1. HfTaS2Se2 in C2/m, sheet, 2 layers: rVV10 calculated electronic band gap 0.00 eV
2. monoclinic ordered GaP0.5As0.5 in P2_1/m: HSE12 calculated electronic band gap 1.33 eV; vs measured: GaP0.5As0.5 (alloy, F-43m): band gap = 2.05 eV